At the r2SCAN+rVV10 level, RuCd8Hg7Te8S8 (P1) shows a density of 6.59 g/cm^3, an energy relative to competing phases of 146 meV per atom and a cohesion energy of 2.45 eV per atom.

According to r2SCAN meta-GGA, KAsS2 (Cc) has a density of 2.50 g/cm^3, an energy relative to competing phases of 23 meV per atom and a cohesion energy of 3.16 eV per atom.